At the rev-vdW-DF2 level, CH3CH2NHCH3 adsorbed on Co/Si-terminated CoSi2(110) shows a shortest N–Co bond length between adsorbate and surface of 2.11 Å, an internal C-C bond length of the adsorbate of 1.52 Å and a longest C-N bond length in the adsorbate of 1.49 Å.